Simulation summary

near-interfacial V_O defect with one N atom added, a-Al$_{2}$O$_{3}$ on a-InGa$_{3}$Zn$_{2}$O$_{8}$, 0.7 Å into the amorphous Al2O3 from interface 1 / HISS (remark: one site in one model; a lower structure may be missing; includes a wider rearrangement of the stack; its depth differs with its charge; not checked against measurements) / nitrogen binding energy (positive when bound, relative to the free atom) for E$_{F}$ at the top of the valence band of amorphous InGa$_{3}$Zn$_{2}$O$_{8}$ 2.28 eV